Simulation summary

Task: estimate the r²SCAN+rVV10 result for trigonal Gd2TeS2 (P-3m1, No. 164) (at T = 300 K).
Answer: phonon frequency below which 50% of the heat is carried for a grain size of 100 nm 61 cm^-1 and phonon frequency below which 90% of the heat is carried for a grain size of 100 nm 122 cm^-1

Task: estimate the r2SCAN result for stillwellite-type LaSiBO5 (P3_1, No. 144) (at T = 600 K).
Answer: κ_lat (a axis) 1.8 W/m-K, κ_lat (b axis) 1.8 W/m-K and lattice thermal conductivity along the c axis 3.5 W/m-K

Q: What does r2SCAN give for hexagonal cerium magnesium aluminum sulfide (Ce3MgAlS7) (P6_3, No. 173) (at T = 300 K)?
A: The κ_lat (a axis) is 1.6 W/m-K, the κ_lat (b axis) is 1.6 W/m-K and the lattice thermal conductivity along the c axis is 2.6 W/m-K.

Q: What does r2SCAN give for SnTa3S6 (P63/mcm)?
A: The ħω_ph at 50% of cumulative ρ(77 K) is 14 meV.

Q: What does r2SCAN give for rhombohedral strontium terbium rhodium oxide (Sr3TbRhO6) (R-3c, No. 167) (at T = 600 K)?
A: The frequency at 50% cumulative lattice thermal conductivity is 66 cm^-1 and the frequency at 90% cumulative lattice thermal conductivity is 178 cm^-1.

Task: estimate the r²SCAN+rVV10 and r²SCAN result for ZnIn2Se3S (P1) (remark: signs depend on the cell's orientation).
Answer: piezoelectric modulus d21 -0.9 pC/N, piezoelectric modulus d22 1.1 pC/N, piezoelectric modulus d23 -0.2 pC/N, piezoelectric modulus d24 -3.0 pC/N, piezoelectric modulus d25 7.2 pC/N and piezoelectric modulus d26 0.0 pC/N

Q: What does r²SCAN+rVV10 and r²SCAN give for minyulite (KAl2(PO4)2F·4H2O) (remark: signs depend on the cell's orientation)?
A: The piezoelectric modulus d15 is -13.8 pC/N, the piezoelectric modulus d24 is -20.8 pC/N, the piezoelectric modulus d31 is -1.7 pC/N, the piezoelectric modulus d32 is 1.6 pC/N and the piezoelectric modulus d33 is -7.1 pC/N.

Q: What does r2SCAN give for monoclinic YP3O9 (Cc, No. 9)?
A: The static dielectric constant is 5.6.

Task: estimate the r2SCAN result for YAgW2O8 (C2/m) (at 600 K).
Answer: κ_lat (a axis) 0.92 W/m-K, κ_lat (b axis) 0.92 W/m-K and lattice thermal conductivity along the c axis 1.0 W/m-K

Q: What does r2SCAN give for PdP2O6 (Pmna) (at 600 K)?
A: The phonon thermal conductivity in the a direction inside one 100 nm grain is 4.0 W/m-K, the b-axis lattice thermal conductivity of a single 100 nm grain is 7.0 W/m-K and the c-axis lattice thermal conductivity of a single 100 nm grain is 4.5 W/m-K.

Task: estimate the r2SCAN result for La3Bi5O12 (I-43m).
Answer: formation energy per atom -2.25 eV atom⁻¹

Task: estimate the HSE06 with spin–orbit coupling result for monoclinic yttrium carbide (Y4C7) (P2_1/c, No. 14).
Answer: Seebeck coefficient S (undoped, DOS scattering, 600 K) 579 μV/K and Seebeck coefficient S (undoped, DOS scattering, 900 K) 286 μV/K